Computed values

crystal	space group	system	method	volume [Å³ per atom]
Hf2GeTiO8	Cmmm	-	HSE06	11.1
In5Ga2P5As2	R3m	at 2 GPa	HSE06	24.3
MgY2ZrN4	I-42m	-	PBE0	16.2
Mg3ZrAg4	P4/mmm	-	r2SCAN	18.7